Simulation summary

* Ge₃WN₆ (space group P3m1, no. 156): r2SCAN magnetic moment per atom 0.00 μ_B/atom
* OsSb2O7 (space group P21/c): r2SCAN+rVV10 maximum magnetic moment on an individual atom 0.65 μ_B, magnetization 0.00 T, abs(P(E_F)) 0.00 %, energy by which FM order is favored over the best competing order -28 meV per magnetic atom
* Li₂MnN₂ (space group P4₂/nmc, no. 137): r2SCAN (remark: the magnetic order is undecided) maximum magnetic moment on an individual atom 2.56 μ_B, magnetization 0.00 T, abs(P(E_F)) 0.00 %, energy by which FM order is favored over the best competing order -2 meV per magnetic atom
* NiMo₃Te₃ (space group C2/m, no. 12): r2SCAN+rVV10 magnetic moment per atom 0.00 μ_B/atom